Q: What does r²SCAN+rVV10//rev-vdW-DF2 give for an adlayer of IrCp on Ir(100) (1.86 nm² cell) (remark: not checked against measurements)?
A: The mean energy of formation per adsorbate from Ir(s), CH4(g) and H2(g) at 3.8 per nm² is 5.00 eV, the mean energy of formation per adsorbate from Ir(s), CH4(g) and H2(g) at 4.3 per nm² is 5.27 eV and the mean energy of formation per adsorbate from Ir(s), CH4(g) and H2(g) at 4.8 per nm² is 5.56 eV.

Q: What does r²SCAN+rVV10//rev-vdW-DF2 give for an adlayer of atomic F on Al/Cu-terminated θ-CuAl2(101) (1.41 nm² cell) (remark: not checked against measurements; lies above a mixture of thinner and denser layers in rev-vdW-DF2)?
A: The integral formation energy per adsorbate at 4.3 nm⁻², referred to gaseous F2 is -4.44 eV.

Q: What does r²SCAN+rVV10//rev-vdW-DF2 give for an adlayer of Al(CH3) on Al-terminated D023-ZrAl3(110) (1.47 nm² cell) (remark: not checked against measurements; lies above a mixture of thinner and denser layers in rev-vdW-DF2)?
A: The mean energy of formation per adsorbate from Al(s), CH4(g) and H2(g) at 2.7 per nm² is 0.20 eV.

Task: estimate the RPBE//rev-vdW-DF2 result for an adlayer of atomic Ni on Ni/Si-terminated NiSi(010) (axes b < a < c) (1.16 nm² cell) (remark: not checked against measurements; the surface itself rearranges; may be far too high, as forms that rebuild the surface were set aside).
Answer: E_f per adsorbate at 17.3 nm⁻² (average, referenced to bulk Ni) -0.11 eV

Q: What does r²SCAN+rVV10//rev-vdW-DF2 give for an adlayer of HfCp on Hf/N-terminated HfN(100) (1.54 nm² cell) (remark: not checked against measurements)?
A: The mean energy of formation per adsorbate from Hf(s), CH4(g) and H2(g) at 0.6 per nm² is 5.59 eV.

Task: estimate the r²SCAN+rVV10//rev-vdW-DF2 result for NH2 adlayer on the Rh(100) surface (1.16 nm² cell).
Answer: average formation energy per adsorbed species at 0.9 per square nanometre, relative to NH3 and H2 in the gas phase -0.92 eV, average formation energy per adsorbed species at 3.4 per square nanometre, relative to NH3 and H2 in the gas phase -0.88 eV, average formation energy per adsorbed species at 5.2 per square nanometre, relative to NH3 and H2 in the gas phase -0.84 eV, average formation energy per adsorbed species at 6.9 per square nanometre, relative to NH3 and H2 in the gas phase -0.80 eV, average formation energy per adsorbed species at 8.6 per square nanometre, relative to NH3 and H2 in the gas phase -0.63 eV and average formation energy per adsorbed species at 10.3 per square nanometre, relative to NH3 and H2 in the gas phase -0.46 eV